Simulation summary

Formula & Symmetry & Method & Result \\
\hline
Y12SnSi4S28 & P1 & r2SCAN meta-GGA & volume 21 Å³ per atom \\
intermetallic HfZrCu4Al2 & #187 & r2SCAN meta-GGA & electrons per atom (filled shells, Al 3p) 2.7; band centre from the Fermi level (filled shells, Al 3p) -3.09 eV \\
Ti3Zn4Al2 & C2/m & r2SCAN meta-GGA & computed band gap 0.0 eV \\
intermetallic EuAlSn & #194 & r2SCAN meta-GGA & sizes of spin moments (with spin-orbit coupling, Eu) 6.81 μB; net spin moment (with spin-orbit coupling) 6.99 μB per formula unit \\
intermetallic LaTi2Ga4 & #139 & r2SCAN meta-GGA & nearest neighbours (Ga–Ga) 2.61 Å; nearest neighbours (Ti–Ti) 2.81 Å; nearest neighbours (La–Ga) 2.99 Å \\
sodium manganese palladium oxide Na2Mn2PdO6 & #12 & r2SCAN+U & magnetic moment 0.0 μB per atom \\
thallium magnesium oxide Tl2MgO4 & #74 & r2SCAN meta-GGA & electron mass (along c) 0.15 m_e; electron mass (along b) 0.17 m_e; electron mass (along a) 0.18 m_e \\
lanthanum silver silicide LaAg3Si2 & #12 & r2SCAN meta-GGA & states at the Fermi level per eV per atom of its element (La 5d) 0.38; states at the Fermi level per eV per atom of its element (La 4f) 0.071; states at the Fermi level per eV per atom of its element (Ag 4d) 0.058; states at the Fermi level per eV per atom of its element (Si 3p) 0.36 \\